Simulation summary

Formula, System, Method, Remark, "Average adatom–adatom binding energy per atom of the cluster, isolated-adatom reference (positive = attractive) [eV]", ΔE per atom relative to bulk metal [eV], "E_bind per atom, free-atom reference (positive = stable) [eV]"
cluster of 3 Ru atoms on TiN(111) where the next N layer is replaced in full by F, "lowest-energy configuration found, surface reaction allowed", RPBE, "the same calculation in r2SCAN+rVV10 missed its lab check; it reacts with the surface, and a lower structure may well be missing; an idealized termination", 1.50, 2.55, 3.43